Calculated properties

Q: What does PBEsol on r²SCAN geometries give for Ge_Cu in a-Cu$_{50}$Ta$_{50}$ (mean value over the sites sampled) (remark: not checked against measurements; a learned potential made the glass; only 1 site gave a value; sites were chosen for an easy hop of the host's atom)?
A: The energy gained on bringing a Cu vacancy from far away to a neighbouring site is 0.15 eV and the migration energy for exchange with a neighbouring Cu vacancy is 1.45 eV.

Task: estimate the DFT (LDA) result for Be-substituted polar orthorhombic ZrO$_2$ with Be on 3.12% of cation sites and 1.56% of the O sites vacant to compensate it (epitaxially strained to the (001) plane of the polar phase at +2% biaxial strain, in its own lowest-energy orientation, single Zr$_{31}$BeO$_{63}$ SQS) (remark: not checked against measurements).
Answer: film energy relative to the polar orthorhombic phase (Pca2_1) film -1.0 meV per formula unit

Task: estimate the HSE06-D3(BJ) on r²SCAN+rVV10 geometries result for a bilayer of PtSSe (Se-Pt-S from the bottom) on H-MoTe2 midway between AbA BaC and AbA CbA stacking (registry given bottom first, anions in caps, strained to a shared lattice constant a) (remark: not checked against measurements).
Answer: electrostatic potential step Δφ across the slab (vacuum above minus below) -849.8 mV

Task: estimate the rev-vdW-DF2 result for Co(Me-amd)2 adsorbed on Si-terminated CoSi2(111) precovered with 8.1 H per nm² (1.49 nm² cell, Me-amd: N,N'-dimethylacetamidinate) (remark: it may split as it lands; the layer has a lower arrangement that the search missed).
Answer: net QTAIM charge on the adsorbate -1.13 e, work function change upon adsorption, ΔΦ -1.06 eV and largest harmonic frequency of the adsorbed species 3066 cm⁻¹

Task: estimate the DFT (r2SCAN) result for a Sb substitutional on Cd in sphalerite-type cadmium(II) telluride (N↑ − N↓ equivalent to 0 μB at q = +1 and 1 μB at q = 0) (remark: one vibration describes it poorly; from an extrapolated curve; such barriers missed their lab check, and real ones can be far lower).
Answer: ΔE$_b$ for e⁻ capture (Marcus), initial charge state +1 0.14 eV

Task: estimate the DFT (r2SCAN) result for Al segregant at the O-terminated Cu(111)/α-Al$_2$O$_3$(0001) coincidence interface (Γ = 1/0.72 atoms/nm², 13:4 interface supercell, twisted by 13.9°, Al$_2$O$_3$ lattice strained -4.2% and -4.2%) (remark: not checked against measurements; an idealized interface, with no sites tried inside the Al2O3; a lower, rearranged form isn't counted; the host has moments that may be an artifact; the fracture surfaces are metastable; the conductor would break within itself first; the bare oxygen-rich face may have a lower form).
Answer: E$_{seg}$^FS, solute from a bulk substitutional site in Cu to the Cu fracture surface (negative = binding) -1.05 eV

Task: estimate the DFT (r2SCAN) result for the 15 non-hydroxyl O atoms (those within 4 Å of the defect) at two interstitial H from a split H2 (charge 0; as one H on metal and a hydroxyl; the metals nearest to either H are In at 1.9 Å, Zn at 2.4 Å, Zn at 2.4 Å, Zn at 2.5 Å and Zn at 2.5 Å) in amorphous mixed oxide of indium, gallium and zinc in the atomic proportions 2:1:2 (remark: not checked against measurements; a learned potential made the glass).
Answer: mean initial-state O 1s core-level shift (CLS) in binding energy vs. the same atoms without the defect -0.01 eV

Task: estimate the DFT (r2SCAN) result for an isolated [100] nanowire with a diameter of 0.62 nm, made of cubic tantalum(IV) carbide (#225) (12 atoms per unit cell, composition Ta$_6$C$_6$).
Answer: density of states at the Fermi level 0.491 states/(eV atom)

Task: estimate the rev-vdW-DF2 result for the band of the bend of CH bonded to two C and Hf (mixed with the C-C stretch of CH bonded to two C and Hf; C-C stretch of CH3 bonded to C; the highest in wavenumber of 5 such; one mode per cell) at the reacting site after the step N-H* + Hf(MeCp)2Me(OMe) → N-Hf(MeCp)2(OMe)* + CH4 on β-phase Si$_3$N$_4$ (0001) surface with areal densities of 6.0 NH$_2$/nm² and 6.0 NH/nm² (simulation cell of 1.5 nm²) (remark: such values missed their lab check in r2SCAN+rVV10; the product may have lower forms).
Answer: harm. freq. 1497 cm⁻¹

Task: estimate the r²SCAN ΔSCF on r²SCAN+rVV10 geometries result for an N atom (bonded to 2 C, and to Ti of the surface) of intact adsorbed imidazole on hydroxylated anatase TiO2(001), with 4.7 terminal OH per nm² (coverage 0.78 per nm²) (remark: the real surface's full reconstruction is left out).
Answer: N 1s binding energy (referenced to the vacuum level of the adsorbate-free surface, calibrated to one measured line) 405.00 eV

Q: What does DFT (r2SCAN) give for Pt on Zr's site in monoclinic ZrO2 (P21/c) (net spin 1 μB at charge -3 and 0 μB at charge -4, in a metastable form at charge -4) (remark: one charge is never the lowest (negative U); it has rearranged away from the named sites; the host also self-traps holes; such values missed their lab check)?
A: The PL FWHM (0 K, hole capture, initial charge -4) is 0.46 eV.

Task: estimate the RPBE result for yttrium at the Σ13 (510)[001] symmetric tilt boundary of body-centered cubic Mo (areal solute density 1/0.76 nm⁻²) (remark: only its sign in r2SCAN was checked against measurements).
Answer: Rice-Wang change in work of separation per solute atom, solute at its most stable site on either fracture surface (negative if embrittling) -1.25 eV

Q: What does DD-PBE0 give for one Cl atom replacing one O atom in amorphous In-Ga-Zn oxide (In:Ga:Zn atomic ratio 1:3:6) (remark: a learned potential made the glass; not checked against measurements; a lower hop is often missed; one hop doesn't show how mobile it is; the sites that gave a value needn't be typical)?
A: The std. dev. over sites of the minimum single-hop Cl migration energy, charge state +1 is 0.92 eV.

Q: What does rev-vdW-DF2 give for Me-amd-covered Al/Ru-terminated RuAl(110) (1.01 nm² cell, Me-amd: N,N'-dimethylacetamidinate)?
A: The work function for an areal density of 1.0 adsorbates per nm² is 3.80 eV, the mean atoms-in-molecules (Bader) net charge per adsorbate at 1.0 per square nanometre is -0.40 e, the work function for an areal density of 2.0 adsorbates per nm² is 3.22 eV, the mean atoms-in-molecules (Bader) net charge per adsorbate at 2.0 per square nanometre is -0.46 e, the work function for an areal density of 3.0 adsorbates per nm² is 2.77 eV and the mean atoms-in-molecules (Bader) net charge per adsorbate at 3.0 per square nanometre is -0.58 e.

Task: estimate the HISS + transition-state theory with a kT/h prefactor result for a Ga dangling bond back-bonded to three N atoms near the interface of SiO$_2$ on the polar faces of GaN (0.7 Å into the GaN from interface 1, the Ga face, (0001), of GaN against SiO2, total charge 0, reaction: Ga-H → bare Ga + H on a nearby anion) (remark: one path at one site in one model; more than one step, with one saddle converged; not checked against measurements).
Answer: decadic logarithm of the forward rate constant in 1/s, corrected for zero-point energy, at 125 °C -20.8, decadic logarithm of the forward rate constant in 1/s, corrected for zero-point energy, at 400 °C -6.8, log10 k$_r$ (s⁻¹, ZPE-corrected, T = 125 °C) 6.3 and log10 k$_r$ (s⁻¹, ZPE-corrected, T = 400 °C) 9.2

Q: What does binary-encounter-Bethe (BEB) theory on Hartree-Fock orbitals with an ωB97M-V threshold give for gaseous BF2Cl (name: chlorodifluoroborane) (remark: this method missed its lab check)?
A: The peak value of the total electron ionisation cross-section Q$_{ion}$ is 5.94 Å².

Task: estimate the DD-PBE0 on HSE06 geometries result for a pair made of a Cu substitutional on Zn and a N substitutional on O in wurtzite zinc monoxide (charge -1, spin 1/2, about C3v symmetry, nucleus: O with 4 Zn at 1.95 to 2.03 Å, 4.91 Å from the atom with the most spin, mean of 3 alike).
Answer: Fermi contact hyperfine coupling a$_{iso}$ of ¹⁷O -5.72 MHz, ¹⁷O anisotropic HFCC A$_{aniso}$ (A∥ = A$_{iso}$ + 2A_aniso) -0.99 MHz, quadrupolar coupling constant χ of oxygen-17 0.56 MHz and spin-up minus spin-down electron count in the atom's Voronoi cell 0.005 electrons

Q: What does r²SCAN+rVV10 on rescaled r²SCAN geometries give for hydrogen trapped by the hafnium vacancy in hexagonal hafnium diboride (#191) (Hf vacancy creation plus H insertion beside 1 B, chemical potentials set by H$_2$ gas and pure hafnium) (remark: not checked against measurements)?
A: The heat of solution without zero-point correction is 5.31 eV and the zero-point-corrected dissolution energy (zero-point term from r²SCAN) is 5.40 eV.

Q: What does r²SCAN on r²SCAN+rVV10 geometries give for a surface O atom (bonded to H and 2 Hf; 0.2 Å below the adsorbate-free surface's top heavy atom) beside reacted NF3 (split into NO (with O from the slab, on O) and 3 × F (on Hf)) on hydroxylated monoclinic HfO$_2$ (001) facet with 7.6 μ-OH groups per nm² (coverage = 0.95/nm2) (remark: other products may be lower)?
A: The atoms-in-molecules (AIM) charge on O in the ground state is -1.34 e and the Bader charge of O with the core hole (hole charge included) is -0.83 e.

Q: What does DD-RSH-CAM give for a Re substitutional on Sn in inverse spinel dizinc stannate (#91) (remark: spin-orbit coupling matters here, and is left out; less sure for a partly filled d or f shell; the host's gap may be too wide)?
A: The ε(+3/+2) − E$_v$ is 1.76 eV, the E$_c$ − ε(+3/+2) is 3.02 eV, the ε(+2/+1) − E$_v$ is 2.47 eV, the E$_c$ − ε(+2/+1) is 2.31 eV, the ε(+1/0) − E$_v$ is 3.19 eV and the E$_c$ − ε(+1/0) is 1.59 eV.

Task: estimate the r²SCAN+rVV10 result for Mg-substituted polar orthorhombic Hf$_{0.25}$Zr$_{0.75}$O$_2$ with Mg on 3.12% of cation sites and 1.56% of the O sites vacant to compensate it (fully relaxed, single Zr$_{24}$Hf$_7$MgO$_{63}$ SQS).
Answer: mean Born effective charge on Mg atoms 2.27 e, mean Born effective charge on Zr atoms 5.31 e, mean Born effective charge on Hf atoms 5.25 e and mean Born effective charge on O atoms -2.64 e

Task: estimate the hybrid DFT (HSE06) result for the O interstitial in cubic ordered Mg$_{0.25}$Zn$_{0.75}$Se (#215) (chemically ordered alloy) (remark: a lower state may be missing; the host's gap may be too narrow; this method missed its lab check).
Answer: ε(+1/0) − E$_v$ 0.13 eV, E$_c$ − ε(+1/0) 2.51 eV, ε(0/-2) − E$_v$ 1.87 eV and E$_c$ − ε(0/-2) 0.77 eV

Q: What does harmonic transition-state theory on RPBE//rev-vdW-DF2 give for CH$_3$I* dissociating to CH$_3$* + I* on Al/Cu-terminated η2-CuAl(001) (b < c < a)?
A: The 200 °C forward rate constant, log10(k/s⁻¹) is 6.3, the 300 °C forward rate constant, log10(k/s⁻¹) is 7.3, the 400 °C forward rate constant, log10(k/s⁻¹) is 8.0, the log10(k$_{rev}$/s⁻¹) at 300 °C, per site at unit coverages is -9.3 and the base-10 logarithm of the reactive sticking coefficient at 300 °C is -7.1.

Q: What does ωB97X-D3(BJ) give for the gas-phase ligand exchange via proton transfer In(CH$_3$)$_3$ + (CH$_3$)$_3$CNH$_2$ → In((CH$_3$)$_3$CNH)(CH$_3$)$_2$ + CH$_4$?
A: The r(In–N) for the bond formed in the first product is 2.02 Å, the In-N Mayer BO (bond formed, product 1) is 1.04, the net atomic charge of In in the first product by Hirshfeld partitioning is 0.58 e, the length of the newly formed H–C bond in the second product is 1.10 Å and the Mayer bond order between the newly bonded H and C atoms in the second product is 1.00.

Q: What does r²SCAN + Kubo-Greenwood on PBEsol geometries give for randomly distributed Pt_Cu substitutional defects in tetragonal copper dialuminide (#140) (c = 11.9/100 per lattice site, or 36% relative to Cu sites only, static ions, directional average)?
A: The residual electrical resistivity is 17.7 μΩ-cm and the residual electrical resistivity normalized by defect concentration is 1.5 μΩ cm per % of sites.

Q: What does rev-vdW-DF2 give for an ordered monolayer of the sulfonic acid C8H18O3S (R-SO3H → RSO3* + ½ H2, R = octyl) on clean platinum (111) surface (areal density 5 nm⁻², 1-molecule supercell) (remark: includes a rearrangement of the surface)?
A: The number of gauche defects in the chains is 0 per cell, the average number of bonds formed with the substrate is 2 per molecule and the average O(molecule)–Pt(surface) bond distance is 2.18 Å.

Task: estimate the harmonic transition-state theory on optB88-vdW//rev-vdW-DF2 result for the reaction Rh(EtCp)(cod)* → Rh(EtCp)* + cod* on Rh(211) precovered with 11.2 H per nm² (1.78 nm² cell, cod: 1,5-cyclooctadiene) (remark: the same calculation in rev-vdW-DF2 missed its lab check on clean surfaces' barriers; the barrier may be too high, as the path starts above the reactants' lowest state; a lower path, on which other bonds change too, may exist; DFT didn't follow the whole path; may be too fast, as any rise to the separated fragments isn't counted).
Answer: log₁₀ of the reaction probability per gas-surface collision at 300 °C, without blocking by the layer -0.3

Q: What does ωB97X-D3(BJ) give for the transition state for the gas-phase protolysis reaction Hf(CH$_3$O)$_2$Cl$_2$ + CH$_3$OH → Hf(CH$_3$O)$_3$Cl + HCl (singlet-state reaction)?
A: The r_Hf–Cl (breaking bond) is 3.05 Å, the Mayer bond order (MBO) of the Hf–Cl bond being broken is 0.22, the r_H–O (breaking bond) is 1.61 Å, the Mayer bond order (MBO) of the H–O bond being broken is 0.11, the length of the developing hafnium–oxygen bond is 2.00 Å and the MBO(Hf···O) for the bond being formed is 0.81.

Q: What does HSE06 on r²SCAN geometries give for a Ga atom (bonded to 4 O; 3.55 Å from the defect) at an O vacancy holding one H (charge +1; as H on metal; the missing O was bonded to 2 Ga and 1 Zn; nearest metals Ga at 1.7 Å, Zn at 2.2 Å, Ga at 2.2 Å, Zn at 2.8 Å and Ga at 3.2 Å) in amorphous mixed oxide of indium, gallium and zinc in the atomic proportions 2:3:1 (remark: such values missed their lab check; a learned potential made the glass; includes a lasting rearrangement of the glass)?
A: The quadrupole interaction constant C_Q of the ⁷¹Ga nucleus is 19.1 MHz.

Task: estimate the HSE06 ΔSCF on r²SCAN geometries result for an O atom (neighbours Ga at 1.93 Å (which has 4 O), Ga at 1.94 Å (4 O), Ga at 1.97 Å (4 O), Zn at 2.20 Å (4 O); 1.89 Å from the defect) at an O vacancy (charge +2; the missing O was bonded to 2 Ga and 1 Zn; nearest metals Ga at 1.7 Å, Ga at 2.0 Å, Zn at 2.3 Å, Ga at 2.6 Å and Ga at 2.7 Å) in amorphous Ga-Zn oxide (Ga:Zn = 1:1) (remark: not checked against measurements; a learned potential made the glass; without the cell's charged background, about 0.2 eV higher per unit of positive charge).
Answer: ΔE$_B$(O 1s) with respect to the pristine-film O average 1.12 eV

Task: estimate the ωB97M-V/SMD//B3LYP-D4 result for the aqueous cleavage of the Si-O bond of Si(CH2CH2CF3)(CH3)2-OSiH3 (a cluster model of a silylated oxide or low-k film) by HF (3 further explicit waters, etchant at 1 mol/L, associative path) (remark: this method missed its lab check; the change with temperature is unreliable).
Answer: largest free energy barrier at 80 °C measured from the reactants or any preceding minimum 117.0 kJ mol⁻¹ and log10(k$_{Eyring}$/s⁻¹) per bond at 80 °C with 1 mol/L etchant -4.4

Task: estimate the r²SCAN on HSE06 geometries result for a pair made of a Zn substitutional on Al and a N vacancy defect in wurtzite aluminium nitride (charge -1, spin 1/2, about Cs symmetry, nucleus: Zn with 3 N at 2.03 to 2.09 Å, part of the defect, 2.86 Å from the atom with the most spin).
Answer: zinc-67 nuclear quadrupole coupling constant (NQCC) 11.3 MHz and spin-up minus spin-down electron count in the atom's Voronoi cell 0.082 electrons